Calculated properties

Q: What does r2SCAN give for MgIn4 (space group P4/mmm)?
A: The G is 8.7 GPa, the elastic modulus is 24.4 GPa, the Poisson's coefficient ν is 0.41, the density is 6.50 g/cm3, the B is 44.3 GPa and the universal elastic anisotropy (A_U) is 0.36.

Task: estimate the r2SCAN+rVV10 shifted to the HSE06 gap result for BaCa2P2 (space group P-3m1).
Answer: calculated absorption threshold measured from the band-gap energy 0.09 eV, photon energy at which the direct absorption coefficient reaches 10 μm⁻¹ 2.72 eV, direct-transition absorption coefficient α(589 nm) 0.00 per μm and ideal solar cell efficiency η (thickness L = 0.5 μm, direct absorption) 16.4 %